DFT results

DFT (r2SCAN) predicts that the point defect Y_Ru in SRO (space group I4/mcm) (sublattice concentration 1/8) has a density of states within about 0.4 eV of the Fermi energy of 0.218 states/eV per atom, a spin polarization ratio near the Fermi energy of -80.66 %, a net spin magnetization integrated over the cell of 15 μB and a highest spin magnetic moment among all atomic sites of 1.495 μB. hybrid DFT (HSE06) gives a (110) slab of half-Heusler ThRhSb (slab thickness = 4.7 Å) a computed minimum direct energy gap of 1.135 eV. DFT (r2SCAN) predicts that the point defect Ga_Pb in PbRu2ZrO6 (space group R3) (sublattice concentration 1/4) has a substitution energy E_sub of -1.03 eV. hybrid DFT (HSE06) gives Pt substituting for Cu in VAu6Cu (space group Pmmm) (1 in 4) (remark: doubtful: it includes the strain energy of another functional's geometry) a substitution energy E_sub of 0.04 eV. DFT-PBEsol gives the point defect Cu_Co in CoPtNi2Al2 (space group P4mm) (sublattice concentration 1/4) a density of states within about 0.4 eV of the Fermi energy of 0.777 states/eV per atom, a spin polarization ratio near the Fermi energy of -21.68 %, a net spin magnetization integrated over the cell of 3.308 μB and a highest spin magnetic moment among all atomic sites of 1.255 μB. r2SCAN+D3(BJ) predicts that Al2SnSi3O11 (space group P1) has an electron effective mass of 0.71 m_0. r2SCAN+SOC predicts that a (0001) slab of YbAl2Ge2 (space group P-3m1) (slab thickness = 6.7 Å) has a density of states within about 0.2 eV of the Fermi energy of 3.404 states/eV per atom. r2SCAN+SOC predicts that the point defect Zr_In in B2 RhIn (6.25% Zr doping) has a density of states within about 0.4 eV of the Fermi energy of 0.493 states/eV per atom. DFT (r2SCAN) gives a (10-10) slab of CoGa2Al6 (space group P-62m) (slab thickness = 17.8 Å) an electron work function of 4.33 eV. DFT (r2SCAN) gives Be2Mg5ZnS8 (space group C2) an electron effective mass of 0.44 m_0. TASK gives a two-dimensional structure of TaSnSe4 (space group C2/m) (2-layer-thick film) a density of states within about 0.2 eV of the Fermi energy of 0.387 states/eV per atom. HISS+SOC gives a (100) film of ScAuAg (about 9 Å thick, with Pd for the outermost Ag) an electron work function of 3.95 eV. DFT-PBEsol gives the (010) surface of Ba2SrIn2As4 (space group C2/m) (6.5 Å film) a conduction band minimum below the vacuum level of 3.08 eV. hybrid DFT (HSE06) predicts that Cu7Al3 (space group C2/m) (remark: doubtful: it includes the strain energy of another functional's geometry) has a formation enthalpy of -0.19 eV atom⁻¹. SCAN gives the neutral point defect Va_Bi in Ti6InBi (space group Amm2) (32-atom simulation cell) (remark: doubtful: the average over energy may be far from the value at the Fermi level itself, and can even change the other way) a density of states within about 0.4 eV of the Fermi energy of 1.274 states/eV per atom. PET-OMAD-S (machine-learned potential) gives the neutral point defect Zr_Hf (site 1 of 2) in Al4Hf2ZrC6 (space group R3m) (52-atom simulation cell, with respect to the elemental phases) a formation enthalpy of 0.14 eV. r2SCAN+rVV10 predicts that the (100) surface of K2CuVSe4 (space group Fddd) (4.2 Å film) has a highest spin magnetic moment among all atomic sites of 2.458 μB. DFT-PBEsol gives CeAg2In (space group Fm-3m) a density of states within about 0.4 eV of the Fermi energy of 2.284 states/eV per atom, a spin polarization ratio near the Fermi energy of 57.31 % and a highest spin magnetic moment among all atomic sites of 0.671 μB. Experiment gives it an ordered moment of 0.95 μB (L21 Heusler, for Ce, 2 K, neutron diffraction). PET-OMat-S (machine-learned potential) gives Pb substituting for Sn in CdGa2SnAs4 (space group I-42m) (1 in 5) a substitution energy E_sub of 0.63 eV. hybrid DFT (HSE06) predicts that the point defect P_Te in NiAs-type magnesium telluride (sublattice concentration 1/24) (remark: doubtful: it includes the strain energy of another functional's geometry) has a substitution energy E_sub of 2.04 eV. MACE-MPA-0 (machine-learned potential) gives Mn2Fe3Pt2Ni3 (space group P4mm) (remark: not the ground state) a V/N of 13.0 Å3/atom. optPBE-vdW predicts that a (100) slab of Rb4OBr2 (space group I4/mmm) (slab thickness = 8.1 Å) has a surface energy of 0.24 J/m2. DFT-PBEsol predicts that SrCo3Ge2 (space group P6/mmm) has a density of states within about 0.4 eV of the Fermi energy of 0.969 states/eV per atom. HISS predicts that BiSbSeTe2 (space group Cm) has an electron effective mass of 0.11 m_0. M06-SX predicts that Cu3InTiSe4 (space group P-43m) (remark: doubtful) has a hole effective mass (harmonic mean over directions) of 3.749 m_0. DFT-PBEsol gives Co substituting for Ag (site 1 of 2) in Ag2W2O7 (space group P-1) (1 in 8) a computed maximum bandgap in the neighbourhood of the Fermi energy of 0.753 eV and a computed HOMO-LUMO gap of 0.000 eV. optB88-vdW predicts that Ag substituting for Pd in SrPdAs (space group P63/mmc) (1 in 8) (remark: doubtful) has a density of states within about 0.4 eV of the Fermi energy of 0.603 states/eV per atom. PBE0 gives the point defect Au_Fe in FeRh2Se4 (space group P-1) (sublattice concentration 1/4) (remark: doubtful: the moment doesn't fit the electron count, so bands are partly filled on this k-mesh) a computed HOMO-LUMO gap of 0.000 eV, a net spin magnetization integrated over the cell of 4 μB and a highest spin magnetic moment among all atomic sites of 3.461 μB. PET-OMat-S (machine-learned potential) gives a (001) slab of Ta5Sb4 (space group I4/m) (slab thickness = 5.3 Å) a surface energy of 1.39 J/m2. HSE12s predicts that Rb5SrK2Zn4Ge4 (space group P1) (close pair) (remark: doubtful) has a net spin magnetization integrated over the cell of 2 μB. DFT-PBEsol gives the point defect Lu_Gd in GdCd2 (space group P6/mmm) (8.33% Lu doping) a lattice parameter a of 4.912 angstrom, a c-axis length of 3.370 angstrom, an average distance from the impurity site to the 14 nearest atoms of 3.291 angstrom and a per-atom volume change ΔV/V0 of -0.382 %. N12 predicts that the point defect Zn_Ga in In2Ga2AlSb5 (space group I-4m2) (sublattice concentration 1/6) (remark: doubtful: it includes the strain energy of another functional's geometry) has a substitution energy E_sub of 0.56 eV.